According to DFT-r2SCAN, the (10-11) trigonal O₆Ru₂Sr surface in P-31m (13.5 Å film) has an electron work function of 5.02 eV. According to DFT-PBEsol, the (110) tetragonal Co₂CuHf₃ surface in P4/mmm (4.4 Å film) has a D(E) averaged from about 0.2 eV below to about 0.2 eV above E_F of 0.904 states/eV per atom. According to WC, Hf substituting for K in KAg2 in P63/mmc (1 in 12) (remark: doubtful: it includes the strain energy of another functional's geometry) has a substitutional energy of 1.74 eV. At the DFT-PBEsol level, triclinic CoI₁₀Y₆ in P-1 (remark: doubtful: the moment doesn't fit the electron count, so bands are partly filled on this k-mesh) shows a computed largest E_g near the Fermi energy of 0.377 eV and a computed HOMO-LUMO gap of 0.000 eV. According to DFT-PBEsol, the (100) tetragonal IrNb₂Si₂ surface in P4/mbm (6.1 Å film) has an electron work function of 4.50 eV. At the DFT (LDA) level, the (001) surface of Pd6NiIn5 in Immm (12.9 Å film) shows an electron work function of 4.54 eV. According to MACE-MPA-0 (machine-learned potential), S_{O} in cubic CIn₂OY₆ in Fm-3m (1 in 4) has a substitutional energy of 3.19 eV. According to SevenNet-0+D3(BJ) (machine-learned potential), orthorhombic FO₇SbTa₂ in Cmmm has a volume per atom of 12.3 Å³ per atom. At the DFT (LDA) level, monoclinic Ta₁₀W in C2/m shows a D(E) averaged from about 0.4 eV below to about 0.4 eV above E_F of 1.234 states/eV per atom. According to PET-OMat-S (machine-learned potential), Ni_{Fe} in rhombohedral FeRh₄Si₂ in R-3m (1 in 4) has a substitutional energy of 0.05 eV. At the DFT-HSE06 level, the (110) surface of CsO in Cmce (13.3 Å film) shows a surface formation energy of 0.19 J/m2. According to rev-vdW-DF2, Hf_{V}⁰ (site 2 of 2) in orthorhombic Ga₆HfV₆ in Immm (26-atom cell) has a D(E) averaged from about 0.4 eV below to about 0.4 eV above E_F of 0.835 states/eV per atom. At the DFT-PBEsol level, Al_{Ge}⁰ in trigonal Al₂BaGe₂La in P-3m1 (54-atom cell, from the pure elements) shows an E_f of 0.78 eV. According to SCAN+rVV10, Pᵢ⁰ in trigonal F₂K₃NaO₆P₂ in P-3m1 (42-atom cell) has a computed largest E_g near the Fermi energy of 2.015 eV and a computed HOMO-LUMO gap of 1.196 eV. At the DFT-r2SCAN level, Li_{Sc}⁰ in rhombohedral LiO₆ScTi₂ in R3 (40-atom cell, from the pure elements) (remark: doubtful) shows an E_f of 8.74 eV. At the DFT (LDA) level, P_{Se} in cubic ordered Mg₀.₂₅Zn₀.₇₅Se in P-43m (1 in 16) shows a computed largest E_g near the Fermi energy of 1.227 eV and a computed HOMO-LUMO gap of 0.000 eV.